tetragonal WReO6 (#123), at 2.5 GPa
functional: PBE
relative volume change: -1.031 %

tetragonal Rb3Na2Br5 (#139), at 2 GPa
functional: PBE
relative volume change: -11.01 %

Cs4Au6S5 (P31m), at 2 GPa
functional: r2SCAN
relative volume change: -10.47 %

3R-molybdenum disulfide (#160), at 6 GPa
functional: PBE+D3(BJ)
relative volume change: -8.014 %